r²SCAN run on BaTeF6 (C2/m) finished: electron band mass = 2.10 m0
r²SCAN run on MnNi2Ge (P4/mmm) finished: elastic shear modulus = 70.4 GPa, Young's modulus of elasticity = 185 GPa, Poisson's ratio ν = 0.31, density = 8.40 g/cm^3, incompressibility K = 162 GPa, AU = 1.2
r²SCAN+U run on MnCaGe2O7 (C2) finished: number of 3d electrons per manganese atom in filled states = 4.7, barycentre of the filled part of the Mn 3d band referenced to the valence band edge Ev = -3.89 eV, number of 4s electrons per germanium atom in filled states = 0.5, barycentre of the filled part of the Ge 4s band referenced to the valence band edge Ev = -7.30 eV, number of 4p electrons per germanium atom in filled states = 0.9, barycentre of the filled part of the Ge 4p band referenced to the valence band edge Ev = -4.14 eV
r²SCAN+U run on CdNiTe2O6 (P1) finished: average nickel spin moment with its induced spin polarisation included = 2 μB
r²SCAN+U+rVV10 shifted to the HSE06 gap run on WNa2Cl6 (P2_1/c) finished: principal refractive index at 589 nm (20° from a) = 1.95, refractive index for 589 nm light polarised at an angle of 11° to the b-axis = 2.04, index of refraction at 589 nm for light polarized 15° from the c-axis = 2.07
r²SCAN run on RuCoMgP2 (I-4m2) finished: mean Bader atomic volume of magnesium = 5.9 Å^3, mean Bader atomic volume of cobalt = 12.3 Å^3, mean Bader atomic volume of ruthenium = 17.3 Å^3, mean Bader atomic volume of phosphorus = 16.6 Å^3
r²SCAN+rVV10 run on Bi4Sc5Se (I4/mmm) finished: K0 = 69 GPa
r²SCAN+rVV10 run on RuOBrCl (Imm2) finished: electron band mass = 0.50 m0
r²SCAN run on VRhPt2 (P4/mmm) finished: total DOS at the Fermi energy calculated with SOC = 0.97 per eV per atom, spin-orbit-corrected cohesive energy E_coh = 5.54 eV atom⁻¹
r²SCAN run on Sn4AuPd (P2_1/c) finished: small-sphere absorption in water over the 400–700 nm range = 11 μm²/μm³, small-sphere absorption in water over the 700–1350 nm range = 3.2 μm²/μm³
r²SCAN run on RbDy(SeO4)2 (P-3) finished: energy spacing of the two uppermost valence bands = 0.00 eV
r²SCAN+U run on Ti3Ba3O8 (P-1) finished: E_f = -3.24 eV atom⁻¹
r²SCAN run on SnSc (Cmcm) finished: 44 component of the elastic stiffness tensor in Voigt notation = 9.5 GPa, 55 component of the elastic stiffness tensor in Voigt notation = 77.5 GPa, 66 component of the elastic stiffness tensor in Voigt notation = 30.6 GPa
r²SCAN run on TlPtP2O8 (R-3) finished: net spin moment = 0.08 μB/atom
r²SCAN+U run on MnP4O11 (P2_1/c) finished: number of 3d electrons per manganese atom in filled states = 5.1, barycentre of the filled part of the Mn 3d band referenced to the valence band edge Ev = -1.34 eV, number of 3p electrons per phosphorus atom in filled states = 1.1, barycentre of the filled part of the P 3p band referenced to the valence band edge Ev = -7.05 eV, number of 2p electrons per oxygen atom in filled states = 4.8, barycentre of the filled part of the O 2p band referenced to the valence band edge Ev = -4.47 eV
r²SCAN run on Ga6PdSr (P4/mmm) finished: computed E_gap = 0.00 eV
r²SCAN shifted to the HSE06 gap run on Pb7Br2F12 (P-6) finished: long-wavelength refractive index = 1.97, high-frequency dielectric constant = 3.89, RI at 589 nm = 2.02, optical anisotropy Δn in the long-wavelength limit = 0.035, double refraction for 589 nm light = 0.040, Vd = 29
r²SCAN + SOC run on Ir4FeLa2P3 (P-4m2) finished: magnetocrystalline anisotropy energy per unit volume = 3.00 MJ/m³, MCA energy = 3.2 meV per magnetic atom
HSE06 run on TiTl2Cl5 (Pmmm) finished: computed E_gap = 2.57 eV
r²SCAN+rVV10 run on Th2CeCa3As6 (C2/m) finished: mean Bader atomic volume of calcium = 14.4 Å^3, mean Bader atomic volume of cerium = 20.5 Å^3, mean Bader atomic volume of thorium = 22.9 Å^3, mean Bader atomic volume of arsenic = 35.6 Å^3
r²SCAN run on Ir2LaSi2 (P4/nmm) finished: mean Bader atomic volume of lanthanum = 19.2 Å^3, mean Bader atomic volume of iridium = 22.8 Å^3, mean Bader atomic volume of silicon = 11.6 Å^3
HSE06 run on C11H8N4 (P2_1/m) finished: computed E_gap = 1.78 eV
r²SCAN run on La2Ni2Sb (P4/mbm) finished: imaginary part of the dielectric constant due to interband transitions at 3 eV = 13, imaginary part of the dielectric constant due to interband transitions at 5 eV = 8.1
r²SCAN run on La4In3 (R-3) finished: 11 component of the elastic stiffness tensor in Voigt notation = 72.9 GPa, 12 component of the elastic stiffness tensor in Voigt notation = 31.9 GPa, 13 component of the elastic stiffness tensor in Voigt notation = 22.3 GPa, 33 component of the elastic stiffness tensor in Voigt notation = 75.5 GPa, 44 component of the elastic stiffness tensor in Voigt notation = 13.9 GPa, 14 component of the elastic stiffness tensor in Voigt notation = -3.5 GPa
r²SCAN run on BaCaSn6 (P-6m2) finished: (ρλ)_max (worst transport axis) = 41.5 ×10⁻¹⁶ Ω m²
r²SCAN run on AcAs2O6Cl (C2/c) finished: mean Bader atomic volume of actinium = 23.4 Å^3, mean Bader atomic volume of arsenic = 8.2 Å^3, mean Bader atomic volume of oxygen = 19.1 Å^3, mean Bader atomic volume of chlorine = 30.5 Å^3
r²SCAN run on Sr2Ru2Rh3B4 (Fmmm) finished: K0 = 152 GPa
r²SCAN run on In4Pd2MgCa (Amm2) finished: elastic shear modulus = 26.9 GPa, Young's modulus of elasticity = 72.0 GPa, Poisson's ratio ν = 0.34, density = 7.04 g/cm^3, incompressibility K = 73.0 GPa, AU = 0.67
r²SCAN+rVV10 shifted to the HSE06 gap run on Mg(ClO2)2·6H2O (P4_2/nmc) finished: long-wavelength refractive index = 1.50, high-frequency dielectric constant = 2.24, RI at 589 nm = 1.51, optical anisotropy Δn in the long-wavelength limit = 0.038, double refraction for 589 nm light = 0.041, Vd = 58
r²SCAN+rVV10 run on Cs2Pm2US6 (C2/m) finished: mean Bader effective charge QB of Cs = 0.82 e, mean Bader effective charge QB of Pm = 1.95 e, mean Bader effective charge QB of U = 2.14 e, mean Bader effective charge QB of S = -1.28 e
r²SCAN+U run on Fe2YO4 (C2/m) finished: EFG tensor eigenvalue Vzz for Y = 11.9 ×10²¹ V/m², EFG asymmetry parameter η at the Y site = 0.00, EFG tensor eigenvalue Vzz for Fe = 4.92 ×10²¹ V/m², EFG asymmetry parameter η at the Fe site = 0.28
r²SCAN run on Ga4Pd2Sc3 (C2/m) finished: unscreened plasma energy of the conduction electrons = 3.24 eV, unscreened plasma energy (minimum over polarisation directions) = 2.75 eV, lowest plasmon excitation energy = 13.93 eV, plasmonic figure of merit −ε′/ε″ at 633 nm = 0.15, solar energy absorption of an opaque layer = 44 %, visible transmittance T_vis at a film thickness of 10 nm = 32 %